Simulation summary

Crystal	Symmetry	Functional	K_0 [GPa]
LiMnAlF6	P321	r2SCAN+U	79
Dy9S8F11	No. 194	r2SCAN+rVV10	121
Pb3Cu8ZnO8	No. 13	r2SCAN+U	66
Ba4Ru3O15	No. 36	r2SCAN	33
Ag3NbSe4	No. 215	r2SCAN+rVV10	25
LiCu2O3	No. 59	r2SCAN	83
Sn2Ge	I41/amd	r2SCAN	50
InSi2P	No. 11	r2SCAN+rVV10	80
LaZr6Ni7In3Bi4	R3	r2SCAN	112
Zr2OsIrSb2	No. 115	r2SCAN	159
Cs4NiPdSbP3	No. 11	r2SCAN	19
ZrTaC2	No. 166	PBEsol	290